Simulation summary

Al4NP2As (space group Pmm2, #25), -0.5% uniaxial strain along [001] | HISS+SOC | calculated band gap E_g 1.90 eV
SrGaSi (space group P-6m2, #187) | r2SCAN+D3(BJ) | electronic density of states near the Fermi level (within about 0.2 eV) 0.329 states/eV per atom | average v_F 6.581 10⁵ m/s
BaBiO2I (space group Cmcm, #63) | DFT (LDA) (remark: doubtful: it includes the strain energy of another functional's geometry) | E_f -2.13 eV/atom
RbScTe2 (space group R-3m, #166), -0.5% uniaxial strain along [1-100] | DFT (LDA) | average volume per atom 31.4 Å^3/atom
cubic double perovskite barium magnesium tungstate | DFT (LDA) (remark: doubtful) | hole conductivity effective mass (directional harmonic mean) 1.556 m0
PdRhIn2 (space group Fm-3m, #225) | hybrid DFT (HSE06) (remark: doubtful: it includes the strain energy of another functional's geometry) | E_f -0.65 eV/atom
ScMn2Si2 (space group I4/mmm, #139), on the lattice of ErMn2Si2 | DFT-PBEsol | electronic density of states near the Fermi level (within about 0.2 eV) 0.601 states/eV per atom | spin polarization near the Fermi level -12.06 % | largest single-site spin moment (m_max) 1.782 μ_B
MgLaZnIn2 (space group I4mm, #107) | vdW-DF3-opt1 | average volume per atom 23.7 Å^3/atom